Computed values

FeSi-type RuSi in P213, Cl on Si's site | HSE06 (remark: this charge state isn't settled) | distance from the Cl atom to its nearest neighbour, Ru (charge -1) 2.23 Å | displacement of the Cl atom from the lattice site (charge -1) 0.28 Å